First-principles data

gas-phase ion-pair formation e⁻ + SnMe2(OH) → SnMe(OH)⁺ + CH3⁻ + e⁻; r²SCAN-D4//ωB97X-D3(BJ) (remark: not checked against measurements); thermochemical onset at 0 K 9.40 eV
diamond-cubic germanium, defect pair of N at a substitutional site and F at an interstitial site, at the measured lattice, charge 0, atom: N with 3 Ge at 1.94 to 1.96 Å and 1 F at 2.45 Å, part of the defect; PBEsol ΔSCF on r²SCAN geometries (remark: such values missed their lab check; one k-point can split like atoms by about 0.3 eV); N 1s binding energy minus that of nitrogen substituting for germanium in charge state -1 0.19 eV
diamond cubic Si [Fd-3m], In on Si's site next to interstitial O, charge 0, spin 1/2, about Cs symmetry, nucleus: Si with 3 Si at 2.32 to 2.35 Å and 1 In at 2.53 Å, 3.79 Å from the atom with the most spin; PBEsol on HSE06 geometries; Voronoi atomic spin population ρ 0.090 electrons
the reaction CH3C(C)O* → CH3CO* + C* on Co(0001); harmonic transition-state theory on r²SCAN+rVV10//rev-vdW-DF2 (remark: the same calculation in rev-vdW-DF2 missed its lab check on barriers); decadic logarithm of the forward rate coefficient in s⁻¹ at 200 °C 1.6; decadic logarithm of the forward rate coefficient in s⁻¹ at 300 °C 3.5; decadic logarithm of the forward rate coefficient in s⁻¹ at 400 °C 4.9; log10 k_b (s⁻¹ per site, unit coverages) at 300 °C 8.3
Ta(NH)I4 adsorbed on (10-11)-oriented ε-TaN terminated by nitrogen atoms; RPBE//rev-vdW-DF2 (remark: the same calculation in rev-vdW-DF2 missed its lab check); formation energy relative to Ta(s), HI(g), NH3(g) and H2(g) -6.51 eV
the gas-phase reaction RuCp2 + Si(OH)(NH2)3 → Ru(OSi(NH2)3)Cp + CpH, second reactant: a molecular model of a silanol on nitride; surface modeled: silicon nitride; ωB97M-V//ωB97X-D3(BJ) (remark: not checked against measurements; the saddle lies below the separated products; another of the model's groups binds in the highest saddle, which may lie too low; part of the path wasn't followed, so the barrier may be higher); enthalpy of activation at 298 K (singlet pathway, from separated reactants) 170.0 kJ mol⁻¹
gaseous GeH3(NH2), name: aminogermane; ωB97M-V without VV10//ωB97X-D3(BJ) (remark: not checked against measurements); isotropic static electronic polarizability 6.35 Å³
Si-doped, O-deficient polar orthorhombic Pca2_1 ZrO2 with Si on 3.12% of cation sites and uncompensated vacancies on 1.56% of O sites, relaxed lattice parameters and positions (zero stress), one Zr31SiO63 SQS, no configurational averaging; HSE06 hybrid DFT (remark: not checked against measurements); VRH bulk modulus 194 GPa; modulus of rigidity (Hill average) 99 GPa
NH2 adsorbed on α-quartz SiO2(0001) with 9.7 geminal silanols per nm², coverage 0.70 per nm², intact; HSE06-D3//r²SCAN+rVV10 (remark: the same calculation in r2SCAN+rVV10 missed its lab check); adsorbate binding energy E_b (more negative = stronger binding) -0.41 eV
HF adsorbate on a fluorinated anatase TiO2(101) slab with 5.2 nm⁻² terminal F and 5.2 nm⁻² bridging F, undissociated, 0.86 molecules/nm²; r²SCAN+rVV10 (remark: not checked against measurements); adsorbate binding energy E_b (more negative = stronger binding) -0.26 eV
isolated neutral Ne–Os diatomic system, lowest-lying state found, unrestricted orbitals; scalar-relativistic r²SCAN; mean-square total spin ⟨S²⟩ at a distance of 1.2 Å 2.03; mean-square total spin ⟨S²⟩ at a distance of 1.3 Å 2.03; mean-square total spin ⟨S²⟩ at a distance of 1.4 Å 2.04; mean-square total spin ⟨S²⟩ at a distance of 1.5 Å 2.01; mean-square total spin ⟨S²⟩ at a distance of 1.6 Å 2.10; mean-square total spin ⟨S²⟩ at a distance of 1.8 Å 6.02
(-111) face of bare monoclinic HfO2, ordered monolayer of the thiol C10H5F17S (R-SH → RS* + H*, R = 1H,1H,2H,2H-perfluorodecyl, H* on a surface anion), 2.29 molecules per square nanometre, with 1 in the computational cell; r²SCAN+rVV10 on rev-vdW-DF2 geometries (remark: this kind of calculation missed its lab check; such changes were mostly too negative); work function shift ΔΦ on coating (vacuum-level step, excluding band bending) -0.36 eV
gas-phase ion-pair formation e⁻ + GeMe3(SiH3) → GeMe3⁺ + SiH3⁻ + e⁻; PBE0-D3(BJ)//ωB97X-D3(BJ) (remark: not checked against measurements); thermochemical onset at 0 K 8.03 eV
MoO2Br2 adsorbed on Mo(110) with an Br precoverage of 3.6 nm⁻², A = 1.12 nm²; RPBE//rev-vdW-DF2 (remark: the same calculation in rev-vdW-DF2 missed its lab check on clean surfaces; the layer rearranges into a higher form than its reference, and a lower one may exist; it may split as it lands); adsorption energy ΔE_ads (exothermic negative) -2.41 eV; ΔE_ads relative to the clean surface (positive = weaker adsorption) 0.89 eV
bare GaN(11-20), reaction Mg(C5H5)2(g) → MgC5H5* + C5H5* (dissociative adsorption; MgC5H5 goes to the Ga atom and C5H5 to the N atom) at two bonded surface atoms (bare Ga and bare N), surface supercell of 1.14 nm²; RPBE//r²SCAN+rVV10 (remark: r2SCAN+rVV10 missed its lab check on barriers; a higher saddle may lie on the way; a lower path may exist; crowded by its periodic images; one fragment hasn't reached its own site; the saddle covers only a later part of the step; the saddle covers only part of the step); activation energy relative to the initial point of the path 1.20 eV; apparent activation energy (TS relative to the separated reactants) 1.27 eV; activation energy of the reverse reaction 0.77 eV; overall activation energy, largest rise from any state to a later one 1.31 eV
one Ag atom on free-standing monolayer h-BN with a four-atom hole (one B and its three neighbours); r²SCAN+rVV10 (remark: not checked against measurements; leaving the opening costs more); E_b for penetration through the sheet, from the landing site 0.03 eV; penetration barrier through the sheet from the most stable site 0.07 eV